compound; space group; functional; average Bader volume per Zr atom [Å^3]; average Bader volume per Fe atom [Å^3]; average Bader volume per Pt atom [Å^3]
ZrFePt2; I4/mmm; r2SCAN meta-GGA; 12.0; 12.0; 19.7